First-principles data

amorphous InGaZnO4 quenched at 3 K/ps, O atom (bonded to 3 In and 1 Zn; 3.50 Å from the defect) at an O vacancy holding two H (charge +2; as one H on metal and a hydroxyl; the missing O was bonded to 2 In and 1 Ga; nearest metals Ga at 1.9 Å, In at 2.0 Å, In at 2.3 Å, Ga at 3.3 Å and Zn at 3.6 Å)
functional: DFT (r2SCAN)
remark: not checked against measurements; a learned potential made the glass; without the cell's charged background, about 0.2 eV higher per unit of positive charge; with the core hole its sign may differ
initial-state ΔBE(O 1s) vs. the O mean in the defect-free film: 0.30 eV
defect-induced initial-state shift in the O 1s binding energy of the same atom: 0.14 eV